Calculated properties

amorphous Si36N22C28H54 (SiCN:H, [H] = 39 at.%), reaction Si-H + HBr → Si-Br + H2 of one molecule with one Si-H bond, at one 1.49 Å bond picked for a low product, with the attacked Si bonded to 1 H and 3 N, and the leaving H to 1 Si, with the molecule beside it, before it reacts / r2SCAN+rVV10 (remark: the glass is a bond-switching model) / Si–H distance (attacked atom to leaving atom): 1.51 angstrom / interatomic distance from the attacked Si center to the Br of the reacting molecule: 3.97 angstrom / Br(molecule)–H(transferred) distance: 1.50 angstrom / H–H distance between the leaving and transferred atoms: 1.17 angstrom
a-SiN:H ([H] = 20 at.%, cell composition Si44N62H26), reaction Si-H + HF → Si-F + H2 of one molecule with one Si-H bond, at one 1.47 Å bond picked as typical, with the attacked Si bonded to H at 1.47, N at 1.72, N at 1.75 and N at 1.85 Å, and the leaving H to 1 Si, with the molecule beside it, before it reacts / r2SCAN+rVV10 (remark: the glass is a bond-switching model; other bonds change too) / Si–H distance (attacked atom to leaving atom): 1.45 angstrom / interatomic distance from the attacked Si center to the F of the reacting molecule: 3.18 angstrom / F(molecule)–H(transferred) distance: 1.01 angstrom / H–H distance between the leaving and transferred atoms: 2.20 angstrom
amorphous Si46N32C26H28 (SiCN:H, [H] = 21 at.%), reaction Si-H + NH3 → Si-NH2 + H2 of one molecule with one Si-H bond, at one 1.49 Å bond picked as typical, with the attacked Si bonded to 1 H, 1 N and 2 C, and the leaving H to 1 Si, with the molecule beside it, before it reacts / r2SCAN+rVV10 (remark: the glass is a bond-switching model; other bonds change too) / Si–H distance (attacked atom to leaving atom): 1.54 angstrom / interatomic distance from the attacked Si center to the N of the reacting molecule: 3.66 angstrom / N(molecule)–H(transferred) distance: 1.01 angstrom / H–H distance between the leaving and transferred atoms: 2.94 angstrom